interstitial N2 molecule in 2:1:2 amorphous In-Ga-Zn oxide (ratio In:Ga:Zn), average over sites adjacent to voids
functional: HSE06
remark: a learned potential made the glass; not checked against measurements; a lower hop is often missed; one hop doesn't show how mobile it is
minimum activation energy for a single N2 diffusion jump in the 0 charge state: 1.34 eV